Simulation summary

| Formula | Symmetry | System | Method | Remark | Result |
|---|---|---|---|---|---|
| Hf4CuAl | P4/mmm | - | r2SCAN | - | electronic DOS in a window of about ±0.2 eV centered on the Fermi energy 0.636 states/eV per atom |
| SrCa3Mg4 intermetallic | No. 123 | - | mBEEF | - | electronic DOS in a window of about ±0.2 eV centered on the Fermi energy 0.778 states/eV per atom |
| scandium titanium nitride Sc2Ti6N | No. 225 | uniaxial ε_[001] = +3%, ε_⊥ = 0 | PBEsol | - | electronic DOS in a window of about ±0.2 eV centered on the Fermi energy 1.414 states/eV per atom; total energy per atom referenced to zero strain 5.808 meV/atom; uniaxial stress (+ tensile, − compressive) 3.468 GPa |
| tin hafnium molybdenum sulfide SnHfMoS6 | No. 156 | - | HSE06 | - | electronic DOS in a window of about ±0.2 eV centered on the Fermi energy 0.156 states/eV per atom |
| cesium niobium iodide Cs2NbI6 | No. 225 | ε_biax = +2.4% in the (110) plane | SCAN+rVV10 | doubtful: a missing or small moment may come from starting with too little spin, or none | electronic DOS in a window of about ±0.2 eV centered on the Fermi energy 1.201 states/eV per atom |
| MoCu2B4 | Immm | +0.75% uniaxial strain along [010] | r2SCAN | - | electronic DOS in a window of about ±0.2 eV centered on the Fermi energy 0.539 states/eV per atom; total energy per atom referenced to zero strain 0.363 meV/atom; uniaxial stress (+ tensile, − compressive) 1.766 GPa |
| PbCdSnTe3 | P3m1 | - | PBEsol | - | electronic DOS in a window of about ±0.2 eV centered on the Fermi energy 0.103 states/eV per atom; G_VRH 19.80 GPa; polycrystalline Young's modulus (Hill) 52.33 GPa; C11 75.85 GPa; C12 33.11 GPa; C13 39.20 GPa |
| InGa3As2Bi2 | No. 25 | lattice fixed to that of InGa3As2Sb2 | LDA | - | electronic DOS in a window of about ±0.2 eV centered on the Fermi energy 0.054 states/eV per atom |